First-principles data

MgBe2S3 in Cc by SCAN => threshold energy for strong absorption (10 per micrometer) 5.415 eV, spectral reflectance at 589 nm 15.08 %, n at 589 nm 2.270, optical extinction coefficient at a wavelength of 589 nm 0.000, n at 193 nm 3.665, optical extinction coefficient at a wavelength of 193 nm 1.068